DFT results

The (001) surface of AlLiSi₂O₆ (space group C2/c, #15) (film 9.8 angstroms in thickness) was studied in r2SCAN meta-GGA, where its calculated direct band gap equals 3.951 eV.